Simulation summary

Q: What does HSE give for Zn-site K in ordered Mg0.5Zn0.5O [Pmc21] (ordered phase of the alloy)?
A: The K–O nearest-neighbour bond length for charge +1 is 2.38 Å, the magnitude of the K displacement from its lattice site for defect charge +1 is 0.15 Å, the K–O nearest-neighbour bond length for charge 0 is 2.38 Å, the magnitude of the K displacement from its lattice site for defect charge 0 is 0.16 Å, the K–O nearest-neighbour bond length for charge -1 is 2.39 Å and the magnitude of the K displacement from its lattice site for defect charge -1 is 0.03 Å.

Task: estimate the r²SCAN result for an O atom (bonded to 3 Ga; 2.54 Å from the defect) at an O vacancy holding two H (charge 0; as two H on metals; the missing O was bonded to 2 Ga and 2 Zn; nearest metals Zn at 1.7 Å, Ga at 2.0 Å, Ga at 2.2 Å, Zn at 2.4 Å and Zn at 3.5 Å) in amorphous Ga-Zn oxide (Ga:Zn = 2:1) (remark: such values missed their lab check; a learned potential made the glass).
Answer: ¹⁷O quadrupole coupling constant (C_Q) 5.72 MHz and electric field gradient asymmetry parameter 0.46

Task: estimate the ωB97M-V/SMD//B3LYP-D4 with 12 explicit outer waters result for [Hf(HPO4)2(OH)(H2O)2]⁻ dissolved in water (pentagonal bipyramidal, singlet, ligand bound by 4 phosphoryl O, protonated at phosphoryl O ×2; ligand, in any protonation state: phosphate).
Answer: net intrinsic atomic orbital charge of the outer-sphere water molecules -0.02 e

Task: estimate the ωB97M-V//r2SCAN+rVV10 result for Si2Cl6 adsorbed on bare Si0.5Ge0.5(100), with buckled dimers (p(2×2)) (coverage 0.82 per nm², intact) (remark: the same calculation in r2SCAN+rVV10 missed its lab check; one random arrangement of the alloy; at best metastable, as a reacted form is lower in r2SCAN+rVV10).
Answer: adsorption energy, defined as E(adsorbate/surface) − E(surface) − E(free adsorbate) -0.94 eV